First-principles data

PBEsol on HSE06 geometries predicts that a W substitutional on Hf in HfO2 [Pca21] (charge -1, spin 3/2, about C1 symmetry, nucleus: Hf with 7 O at 2.04 to 2.23 Å, 3.41 Å from the atom with the most spin) (remark: hardly checked against measurements for such a metal; the electron may be partly the host's own; the isotropic part lacks core polarization) has an A_iso(¹⁷⁷Hf) of 5.35 MHz and a ¹⁷⁷Hf anisotropic hyperfine parameter b (A∥ = a + 2b) of 0.19 MHz.